DFT results

Si(111) with a full layer of H, one on each top Si atom, etch step Cl(g) → Cl (on the site's own Si), with the surface's Si-Si (the named bond) parted (the first reaction of Cl• near the Si-Si back bond of (*Si)2SiCl2; once the site has reacted with 1 HCl), surface area of 1.15 nm² per cell / r²SCAN+rVV10 (remark: this method missed its lab check on barriers; a barrierless path may exist; another bond may react more easily; its electronic state is in doubt; semilocal DFT tends to lower or remove radicals' barriers; the etchant has already bound at the start; the path was followed in a higher electronic state; the saddle may be that of another motion; without the halogen atom's spin-orbit coupling) / TS energy relative to separated reactants: -1.13 eV